First-principles data

CHNH$_2$ adsorbed on the Mo (321) facet
functional: rev-vdW-DF2
shortest interfacial C–Mo bond, adsorbate C to surface Mo: 2.10 Å
shortest interfacial N–Mo bond, adsorbate N to surface Mo: 2.25 Å
C–H bond distance in the adsorbate: 1.10 Å
C–N bond distance in the adsorbate: 1.43 Å
N–H bond distance in the adsorbate: 1.02 Å

zinc oxide ZnO, complex formed by Li incorporated on the Zn sublattice and H at an interstitial site, in its lowest form at each charge
functional: HSE06
remark: not checked against measurements
lowest principal elastic dipole moment at charge 0 (positive sign: defect expands the lattice): 1.6 eV
second-largest principal component of the elastic dipole tensor for charge state 0 (positive if the defect expands the lattice): 1.6 eV
elastic dipole tensor, max. principal value (q = 0, > 0 for expansion): 2.6 eV